{"formula": "BiCuP2Se6", "sg": "R-3", "xc": "r2SCAN+rVV10", "enthalpy of formation [eV/atom]": -0.2}
{"formula": "chalcopyrite CdSiAs2", "sg": "I-42d", "xc": "r²SCAN", "remark": "signs depend on the cell's orientation", "ionic part of the EO coefficient r63 [pm/V]": 0.07, "ionic part of the EO coefficient r41 [pm/V]": 0.38}
{"formula": "Pd2P2O7", "sg": "C2/c", "case": "conduction electrons", "xc": "HSE06 + SOC", "largest ratio of power factor to scattering time at 300 K [×10¹⁰ W/(m K² s)]": 10, "largest ratio of power factor to scattering time at 600 K [×10¹⁰ W/(m K² s)]": 22, "largest ratio of power factor to scattering time at 900 K [×10¹⁰ W/(m K² s)]": 28}
{"formula": "copper nickel gold oxide CuNiAuO4", "sg": "Imma", "xc": "r2SCAN+U", "square root of the a-axis mean-square displacement of Cu at 298 K [Å]": 0.094, "Cu rms displacement from equilibrium along b, ⟨u_b²⟩^(1/2), at 298 K [Å]": 0.089, "Cu c-axis RMS displacement at 298 K [Å]": 0.087, "square root of the a-axis mean-square displacement of Ni at 298 K [Å]": 0.071, "Ni rms displacement from equilibrium along b, ⟨u_b²⟩^(1/2), at 298 K [Å]": 0.071, "Ni c-axis RMS displacement at 298 K [Å]": 0.073}
{"formula": "Ca6Sn2NF", "sg": "Fm-3m", "xc": "r2SCAN + SOC", "remark": "The undoped crystal's own electrons and holes change the coefficient by 10 μV/K or more up to 10¹⁸ per cm³ at 600 K and up to 10¹⁹ at 900 K, and the second set's often at heavier doping and lower temperature too. Those values hang on the gap, and on giving electrons and holes the same relaxation time. r2SCAN usually makes a gap too narrow. HSE06 gives these bands a gap of 0.51 eV", "intrinsic Seebeck coefficient at 300 K [μV K⁻¹]": -19, "intrinsic Seebeck coefficient at 600 K [μV K⁻¹]": -5, "intrinsic Seebeck coefficient at 900 K [μV K⁻¹]": 3}
{"formula": "aluminum bismuth antimonide Al2BiSb", "sg": "I-42d", "xc": "r²SCAN", "ordinary index of refraction no (E ⊥ c)": 3.465, "refractive index for polarisation parallel to the c-axis": 3.465}
{"formula": "barium yttrium oxide Ba2Y2O5", "sg": "C2/m", "case": "at 300 kelvin", "xc": "r²SCAN", "a-axis lattice thermal conductivity [W m-1 K-1]": 4.8, "κ_lat (b axis) [W m-1 K-1]": 5.1, "κL along c [W m-1 K-1]": 3.6}
{"formula": "copper gallium telluride CuGaTe2", "sg": "R3m", "case": "at 300 kelvin", "xc": "r2SCAN+rVV10", "median free path of the heat carriers [nm]": 95, "median group speed of heat-conducting phonon modes [km s⁻¹]": 1.9, "median τ of heat-carrying phonons [ps]": 54}
{"formula": "CsBeF3", "sg": "Pnma", "xc": "r²SCAN", "max. polar LO freq. [cm-1]": 994}
{"formula": "BaZnF4", "sg": "Cmc21", "xc": "r²SCAN", "percent change in lattice parameter a per 1% change in volume": 0.04, "axial strain εb (%) at a volume strain of 1%": 0.53, "percentage change in lattice constant c for a volume change of 1%": 0.42}
{"formula": "MoB", "sg": "I41/amd", "lab value": "MoB (phase not stated): Debye temperature = 553 K (calorimetric, low-temperature specific heat)", "xc": "r²SCAN", "phonon cut-off frequency ν_max [cm-1]": 699, "average phonon frequency [cm-1]": 393, "ΘD from the first moment of the phonon DOS [K]": 755, "largest gap in the vibrational density of states (VDOS) [cm-1]": 173, "zero-point energy [meV per atom]": 73.2, "specific heat capacity at constant volume cV (T = 298 K) [J/g·K]": 0.342}
{"formula": "barium nickel nitride BaNiN3", "sg": "C2/m", "xc": "r²SCAN", "mean polar LO phonon energy [meV]": 31}
{"formula": "Bi2GeS4", "sg": "R-3m", "xc": "HSE06 + SOC", "intrinsic electrical conductivity divided by the relaxation time at 600 K [×10¹⁸ per Ω m s]": 0.0060, "intrinsic electrical conductivity divided by the relaxation time at 900 K [×10¹⁸ per Ω m s]": 0.12}
{"formula": "thallium tantalum sulfide Tl3TaS4", "sg": "I-43m", "case": "p-type conduction", "xc": "HSE06 + SOC", "thermoelectric power at 600 K and a carrier density of 1e+18 cm⁻³ [μV K⁻¹]": 757, "thermoelectric power at 600 K and a carrier density of 1e+19 cm⁻³ [μV K⁻¹]": 558, "thermoelectric power at 600 K and a carrier density of 1e+20 cm⁻³ [μV K⁻¹]": 361, "thermoelectric power at 600 K and a carrier density of 1e+21 cm⁻³ [μV K⁻¹]": 169}
{"formula": "magnesium gold aluminum selenide Mg2AuAlSe4", "sg": "I-42m", "case": "p-type conduction", "xc": "r2SCAN + SOC", "thermoelectric power at 300 K and a carrier density of 1e+18 cm⁻³ [μV K⁻¹]": 713, "thermoelectric power at 300 K and a carrier density of 1e+19 cm⁻³ [μV K⁻¹]": 515, "thermoelectric power at 300 K and a carrier density of 1e+20 cm⁻³ [μV K⁻¹]": 321, "thermoelectric power at 300 K and a carrier density of 1e+21 cm⁻³ [μV K⁻¹]": 147}
{"formula": "SrRuIrO6", "sg": "P312", "xc": "r²SCAN", "Sr-projected ⟨ωph⟩ [cm-1]": 117, "Ru-projected ⟨ωph⟩ [cm-1]": 260, "Ir-projected ⟨ωph⟩ [cm-1]": 189, "O-projected ⟨ωph⟩ [cm-1]": 437}